Computed values

Within PET-OMat-S (machine-learned potential), N3 Sc2 Y1 in #139 ((001) in-plane biaxial strain of +2.4%, no out-of-plane cell relaxation) is found to have a frequency of the lowest Γ-point optical mode (negative values denote imaginary frequencies) of -30.85 cm-1.
Cd3 Mg1 Se3 Te1 in #156 (+0.5% uniaxial deformation along [11-20]) was studied in PBEsol, where its mean strain normal to the load axis equals -0.180 %.
Within PBEsol, SiGe in R3m is found to have a formation energy per atom of 0.02 eV/atom.
Within HSE06+D3(BJ), a 2D slab of Cl1 Cu1 Te2 (biaxial strain ε∥ = +2.4%) is found to have an IP of 6.00 eV.
Within HSE06@PBE, Br3 Cs1 Mg1 in #194 is found to have a calculated Eg of 5.41 eV.
Co1 Ni2 Si6 in #139 (at a pressure of 4.5 GPa) was studied in r2SCAN, where its calculated Eg equals 0.00 eV.
Within PBE, As1 Ba1 Ge1 Ni2 in #12 (ε = +2% along [010], all other strain components zero) is found to have an electronic density of states near the Fermi level (within about 0.2 eV) of 0.645 states/eV per atom.
Within HSE06@PBE, Al1 In2 N3 in #156 is found to have a calculated Eg of 1.32 eV.
NbNCl in Pmn21 was studied in r2SCAN, where its volume per atom equals 20.3 Å³/atom.
InGa5N6 in P3m1 (+3% biaxial strain in the (0001) plane) was studied in PET-OMat-S (machine-learned potential), where its ΔE vs. the undeformed cell equals 22.33 meV per atom and its half-trace of the in-plane stress tensor (compression negative) equals 9.146 GPa.
O6 Sr2 Ti1 Zr1 in #25 was studied in SevenNet-0 (machine-learned potential), where its volume per atom equals 13.8 Å³/atom.
Within PBEsol, C7 Ge1 in #215 (+1% biaxial strain parallel to (001)) is found to have a volume per atom of 7.2 Å³/atom.